First-principles data

ordered NaMnAs$_{0.5}$P$_{0.5}$ (#99) | MACE-MPA-0 (machine-learned potential) (remark: not the ground state; without LO-TO splitting) | highest Γ-point phonon frequency: 308 cm^-1
ordered Sn$_{0.4}$Ge$_{0.6}$Te (#8), under biaxial strain of +1.6% in the (001) plane | PET-MAD-S 1.6 (machine-learned potential) | V/N: 30 Å^3/atom
pyrophanite (MnTiO3) (R-3), -1% uniaxial strain along [0001] | PW91 | net spin moment: 0.0 μ_B/atom
Ge5Si9 (Imm2), +2.25% shear strain between [100] and [001] | PBEsol | E(ε) − E(0): 2.302 meV atom⁻¹ | σ$_{shear}$: 1.566 GPa
NbSi4C5 (I-4m2), +0.5% uniaxial strain along [001] | BLYP | density of electronic states g(E) within roughly 0.2 eV on either side of the Fermi level: 0.347 states/eV per atom
InCuBr$_{2}$I$_{2}$ (#10) | MACE-MPA-0+D3(BJ) (machine-learned potential) | incompressibility: 17 GPa
β-cesium chloride, -1% axial strain in the [111] direction | PBEsol | E(ε) − E(0): 0.159 meV atom⁻¹ | uniaxial stress σ (positive in tension): -0.100 GPa
TaBiSr$_{2}$O$_{6}$ (#14) | vdW-DF-C09 | enthalpy of formation: -2.7 eV per atom